When ordered Sc<sub>3</sub>Pd<sub>2</sub>Al<sub>0.5</sub>In<sub>0.5</sub> in #139 is calculated with PBEsol, the minimum optical phonon frequency ω<sub>min</sub> at the Γ point (imaginary modes negative) is 50.52 cm-1.

We ran r2SCAN on chalcopyrite AgInS2 in I-42d (-3% biaxial strain in the (001) plane) and found that its energy relative to the unstrained structure is 6.379 meV/atom and its average of the two in-plane principal stresses (tension taken as positive) is -1.388 GPa.

When HfGeO4 in Pmn21 is calculated with r2SCAN, the ΔE<sub>f</sub> is -2.55 eV atom⁻¹.

When CaMn<sub>2</sub>As<sub>2</sub> in #11 is calculated with PBEsol (remark: doubtful), the atomic volume is 17.2 Å³ per atom.

When ordered Hf<sub>0.5</sub>Zr<sub>0.5</sub>TaN<sub>2</sub> in #25 is calculated with PBEsol, the electron-phonon resistivity at 300 K is 21.7 μΩ-cm.

When Ni<sub>2</sub>Cu<sub>3</sub> in #166 is calculated with PBEsol, the atomic volume is 10.9 Å³ per atom.

When Mn6Se4TeS in Cm is calculated with PBEsol, the ΔE<sub>f</sub> is -0.16 eV atom⁻¹.

When Lu<sub>2</sub>OSeF<sub>2</sub> in #166 is calculated with HSE06, the ΔE<sub>f</sub> is -3.46 eV atom⁻¹.

When Ti<sub>3</sub>VCN in #44 is calculated with MACE-MPA-0 (machine-learned potential), the bulk modulus K is 175 GPa.

When Pb<sub>3</sub>SiO<sub>6</sub> in #148 is calculated with r2SCAN (remark: without LO-TO splitting), the maximum zone-center phonon frequency (no LO-TO splitting) is 704 cm-1.

When MgZnSn2P3Sb in P1 is calculated with HSE06, the highest Γ-point phonon frequency of the simulation cell is 363.6 cm-1 and the Zn<sub>2</sub>Sn<sub>2</sub>P<sub>3</sub>Sb–Mg<sub>2</sub>Sn<sub>2</sub>P<sub>3</sub>Sb mixing energy (C2 endmembers as reference) is 6.491 meV/atom.

We ran HSEsol on Y2SiS in P4/mmm (remark: without LO-TO splitting) and found that its maximum zone-center phonon frequency (no LO-TO splitting) is 320 cm-1.

When wurtzite SiC (+1.5% biaxial strain in the (11-20) plane, other dimensions held) is calculated with r2SCAN, the theoretical VBM–CBM gap is 2.59 eV. Experiment gives unstrained SiC (2H, P63mc) a band gap of 3.2 eV.

When V<sub>4</sub>Au<sub>2</sub>CN in #164 is calculated with r2SCAN, the atomic volume is 12.3 Å³ per atom.

We ran HSE06 on SrAg<sub>2</sub>Ga in #166 (-1.6% uniaxial strain along [1-100]) and found that its theoretical VBM–CBM gap is 0.00 eV.

When ordered MgGe<sub>0.5</sub>Si<sub>0.5</sub>P<sub>2</sub> in #82 is calculated with HSE06, the theoretical minimum vertical band gap is 2.099 eV.

When ordered AuSn<sub>0.75</sub>Ge<sub>0.25</sub>As in #1 is calculated with r2SCAN+D3(BJ)-ATM, the ΔE<sub>f</sub> is -0.09 eV atom⁻¹.

We ran r2SCAN on CuBiTiS<sub>4</sub> in #74 (on the lattice of CuBiHfS4) (remark: without LO-TO splitting) and found that its maximum zone-center phonon frequency (no LO-TO splitting) is 316 cm-1.

When Fe3PtPd2 in Cmmm is calculated with PBEsol (remark: without LO-TO splitting), the maximum zone-center phonon frequency (no LO-TO splitting) is 248 cm-1.

When CoSn<sub>2</sub> in #225 (+1% biaxial strain in the (001) plane, other dimensions held) is calculated with PBEsol (remark: without LO-TO splitting), the maximum zone-center phonon frequency (no LO-TO splitting) is 175 cm-1.

We ran rVV10 on InTe in #187 and found that its minimum optical phonon frequency ω<sub>min</sub> at the Γ point (imaginary modes negative) is 17.92 cm-1.

When Ti<sub>3</sub>WAu<sub>2</sub> in #123 is calculated with HSE06 (remark: doubtful), the magnetization M is 0.19 μB per atom.

When Ta<sub>3</sub>W<sub>6</sub>Nb<sub>2</sub>Mo in #71 is calculated with PBEsol, the ΔE<sub>f</sub> is -0.09 eV atom⁻¹.

We ran OFR2 on Y<sub>2</sub>PdAuAl<sub>4</sub> in #38 (remark: doubtful: it includes the strain energy of another functional's geometry) and found that its ΔE<sub>f</sub> is -0.78 eV atom⁻¹.